When hydrogen interstitial defect in amorphous In-Sn-Zn oxide of metal composition In:Sn:Zn = 4:1:1 (150-atom cell, configuration 2, Fermi energy at the conduction band edge, ½H2 reference) is calculated with HSE06 (relaxed in HSE06) (remark: a learned potential made the glass; not checked against measurements), the E_form (q = +1, most stable site) is -1.56 eV and the formation energy at the most stable site in charge state -1 (hydride only at charge -1) is 0.94 eV.